Calculated properties

r²SCAN+D3(BJ) run on HfSiTe (P4/nmm), Se substituting for Te, 1 in 8 finished: energy of substitution = -0.89 eV
vdW-DF-cx run on YGa2 (P6/mmm), Li substituting for Ga, 1 in 16 (remark: doubtful: it includes the strain energy of another functional's geometry) finished: energy of substitution = 0.73 eV
vdW-DF2 run on perovskite CdSnO3, Cu-on-Cd substitution, 1/8 substitution (remark: doubtful: it includes the strain energy of another functional's geometry) finished: energy of substitution = 2.26 eV
PET-OMat-S (machine-learned potential) run on Ti2ZrCN2 (I4mm), B substituting for N (next to 2 Ti and 4 Zr), 1 in 10 finished: energy of substitution = 3.13 eV
PW91 run on Ga3AlAs4 (No. 38), P-on-As substitution (next to 4 Ga), 1/16 substitution (remark: doubtful: it includes the strain energy of another functional's geometry) finished: energy of substitution = -0.08 eV
GGA-PBE run on SrPbTi2O6 (I4mm), Ag substituting for Pb, 1 in 4 finished: energy of substitution = 3.30 eV
RPBE+D3 run on Bi2InGaO6 (No. 146), Cd-on-Bi substitution (3-fold site), 1/6 substitution (remark: doubtful: it includes the strain energy of another functional's geometry) finished: energy of substitution = 0.35 eV
DFT-LDA run on MgZnO2 (No. 166), Al-on-Zn substitution, 1/8 substitution (remark: doubtful: it includes the strain energy of another functional's geometry) finished: energy of substitution = -1.71 eV
DFT-LDA run on ScNi2 (No. 227), Cu-on-Ni substitution, 1/16 substitution (remark: doubtful: it includes the strain energy of another functional's geometry) finished: energy of substitution = 0.48 eV
GGA-PBEsol run on GaAl4N5 (R3m), Ge substituting for Ga, 1 in 4 finished: energy of substitution = 2.15 eV
WC run on Ta4W2CN5 (No. 6), O-on-N substitution (site 5 of 5), 1/10 substitution (remark: doubtful: it includes the strain energy of another functional's geometry) finished: energy of substitution = -0.39 eV
rev-vdW-DF2 run on TiMoS2Te2 (No. 156), Bi-on-Ti substitution, 1/4 substitution finished: energy of substitution = 3.83 eV
GGA-PBE run on Co2ZrSi2 (No. 139), Al-on-Si substitution, 1/10 substitution (remark: doubtful: it includes the strain energy of another functional's geometry) finished: energy of substitution = 1.12 eV
PET-OMat-S+D3(BJ) (machine-learned potential) run on In2SeS (No. 187), Te-on-Se substitution, 1/8 substitution finished: energy of substitution = 0.59 eV
DFT-LDA run on CsBi2 (No. 227), Pb-on-Bi substitution, 1/16 substitution (remark: doubtful: it includes the strain energy of another functional's geometry) finished: energy of substitution = 0.11 eV
GGA-PBE run on CoNi3Si8 (No. 47), Sn-on-Si substitution (next to 1 Co and 3 Ni), 1/16 substitution finished: energy of substitution = 1.41 eV
vdW-DF run on RbLaTiO4 (No. 107), P-on-O substitution (5-fold site), 1/20 substitution (remark: doubtful: it includes the strain energy of another functional's geometry) finished: energy of substitution = 6.59 eV
PET-MAD-S 1.6 (machine-learned potential) run on WMoO6 (No. 99), Nb-on-Mo substitution, 1/4 substitution finished: energy of substitution = -1.22 eV
SevenNet-0 (machine-learned potential) run on CSi5 (No. 187), Sb-on-Si substitution (site 5 of 5), 1/30 substitution finished: energy of substitution = 0.65 eV
GGA-PBEsol run on InBSb2 (No. 115), Sn-on-In substitution, 1/8 substitution finished: energy of substitution = 0.50 eV
GGA-PBEsol run on InGaO3 (No. 155), Hg-on-Ga substitution, 1/8 substitution finished: energy of substitution = 5.49 eV
MACE-MPA-0 (machine-learned potential) run on FeNiB2 (No. 38), Co-on-Ni substitution, 1/6 substitution finished: energy of substitution = -0.36 eV
r²SCAN run on rock salt SnP (No. 225), Al-on-Sn substitution, 1/16 substitution finished: energy of substitution = -0.52 eV
rVV10 run on GeSb2Se2Te2, P substituting for Te (site 1 of 2) in a sheet, 1 in 8 finished: energy of substitution = 0.75 eV
MACE-MPA-0 (machine-learned potential) run on TaW3S6Te2 (No. 156), Sb-on-Te substitution (9-fold site), 1/6 substitution (remark: doubtful: it includes the strain energy of another functional's geometry) finished: energy of substitution = 0.31 eV
GGA-PBE run on Si5GeN8 (No. 6), C-on-N substitution (site 1 of 8), 1/16 substitution finished: energy of substitution = 3.03 eV
PBE+D3(BJ) run on WMoSe3Te (P3m1), Sb substituting for Te (next to 3 Mo), 1 in 6 finished: energy of substitution = 1.05 eV
MACE-MPA-0+D3(BJ) (machine-learned potential) run on In3GaSe3S (No. 156), As-on-Se substitution (site 2 of 3), 1/12 substitution finished: energy of substitution = 1.37 eV
PET-OMat-S (machine-learned potential) run on SnSi3 (No. 156), Ga-on-Sn substitution, 1/9 substitution finished: energy of substitution = -0.27 eV
PET-MAD-S 1.6 (machine-learned potential) run on In3As2Sb (No. 1), Cd-on-In substitution (site 6 of 6), 1/12 substitution finished: energy of substitution = 0.64 eV
GGA-PBE run on Li2Ga2AlGe (P1), Zn substituting for Ga (site 3 of 4), 1 in 8 (remark: doubtful: it includes the strain energy of another functional's geometry) finished: energy of substitution = 0.40 eV
GGA-PBEsol run on CoTe2 (No. 58), Ni-on-Co substitution, 1/8 substitution finished: energy of substitution = 0.05 eV